Simulation summary

PBE run on CoRh(11-20) slab in P-6m2, no. 187, 6.6 Å slab finished: magnetization M = 1.42 μ_B/atom
PBE run on NiAu in R-3m, (10-10) surface, 4.1 Å film finished: magnetization M = 0.37 μ_B/atom
r²SCAN run on alpha-O4Sr2V(001) slab, 18.9 Å slab finished: magnetization M = 0.14 μ_B/atom
r²SCAN run on B2CoFe2Ni(110) slab in Fmm2, no. 42, 3.6 Å slab finished: magnetization M = 1.11 μ_B/atom